First-principles data

crystal & space group & functional & magnetic moment per atom [μB per atom] \\
\hline
B2Ir2Nb & C2/m & DFT (r2SCAN) & 0.00 \\
Ba2ZnAs2 & Ibam & DFT (r2SCAN) & 0.00 \\
B1 MgSe & - & r2SCAN+rVV10 & 0.00 \\
TcGa2Sn & P42/mnm & r2SCAN+rVV10 & 0.00 \\